amorphous Hf45Ti30Al25 oxide | r2SCAN with HSE06's shift (remark: a learned potential made the glass) | calculated Tauc gap energy ET 4.38 eV | index of refraction (n) for 633 nm light 2.086